Computed values

Compound & System & Method & Remark & Quadrupole coupling C_Q of ¹⁷O [MHz] & Field-gradient asymmetry η \\
\hline
low-density amorphous InGaZnO$_{4}$ (5.53 g/cm³) & O atom (bonded to 1 In, 1 Ga and 1 Zn; 2.86 Å from the defect) at an O vacancy (charge +2; the missing O was bonded to 2 Ga and 1 Zn; nearest metals Ga at 1.8 Å, Zn at 2.0 Å, Ga at 2.1 Å, Ga at 3.3 Å and Ga at 3.7 Å) & DFT-r2SCAN & such values missed their lab check; a learned potential made the glass & 4.32 & 0.04 \\